Simulation summary

- interstitial O in loosely packed, low-density amorphous InGaZnO4 (5.24 g/cm³), at a site where it rests at charge 0 as a peroxide ion, with O bonded to Ga at 1.94 Å, Ga at 1.97 Å, and O bonded to Zn at 1.97 Å, In at 2.34 Å, Fermi level at the conduction band minimum, against ½O2: HSE06 (relaxed in HSE06) (remark: a learned potential made the glass; not checked against measurements, and a related check on crystals missed; one site in one model) formation energy at charge 0 0.92 eV
- CH3C(O)2CHC(CH2)O adsorbed on the Mo (111) facet: rev-vdW-DF2 (remark: this method missed its lab check) E_f [CH4(g)/H2O(g)/H2(g) reference] 1.89 eV